First-principles data

Within revTPSS, Au3GaAl8 (Pm-3m) is found to have a density of 6.71 g/cm³ and a states at Fermi level of 0.26 per eV per atom.
Within r2SCAN, Ru3Zn2Si (P-3m1, #164) is found to have a density of 9.84 g/cm³, an energy above competing phases of 96 meV/atom, a cohesive energy of 4.63 eV/atom and a states at Fermi level of 0.77 per eV per atom.
In experiments on Mg(OH)F (phase not stated), the density is 2.743 g/cm³ (X-ray density, X-ray cell volume). Mg(OH)F (Pnma, #62) was studied in r2SCAN, where its density equals 2.79 g/cm³, its energy above competing phases equals -5 meV/atom and its cohesive energy equals 4.56 eV/atom.
Within r2SCAN, RbNa11Rh6F36 (P3, #143) is found to have a density of 3.82 g/cm³, an energy above competing phases of 34 meV/atom and a cohesive energy of 3.77 eV/atom.
Sc7WN9 (R3) was studied in LDA, where its density equals 5.49 g/cm³ and its energy above competing phases equals 70 meV/atom.
Within r2SCAN+rVV10, BeAl2SnP4 (I-4) is found to have a density of 3.15 g/cm³, an energy above competing phases of 7 meV/atom and a cohesive energy of 4.14 eV/atom.
Within r2SCAN, Cs2Zr7Ta2C6Bi4 (R-3, #148) is found to have a density of 7.72 g/cm³, an energy above competing phases of 54 meV/atom, a cohesive energy of 6.09 eV/atom and a states at Fermi level of 0.33 per eV per atom.
Within r2SCAN+U, CuTi11O24 (C222) is found to have a density of 3.94 g/cm³ and an energy above competing phases of 56 meV/atom.
Zr3AsSe (Pnma) (no spin) was studied in r2SCAN, where its density equals 7.06 g/cm³, its cohesive energy equals 5.66 eV/atom and its states at Fermi level equals 0.596 per eV per atom.
Within optB86b-vdW, KLiMgTe2 (I-4m2, #119) is found to have a density of 3.56 g/cm³ and an energy above competing phases of -21 meV/atom.
Sr3Hf2O7 (Cmc2_1, #36) was studied in r2SCAN, where its density equals 6.95 g/cm³, its energy above competing phases equals 6 meV/atom and its cohesive energy equals 6.70 eV/atom.
Within r2SCAN, Zr8Zn24H (P4/mmm, #123) is found to have a density of 7.25 g/cm³, a cohesive energy of 2.80 eV/atom and a states at Fermi level of 0.578 per eV per atom.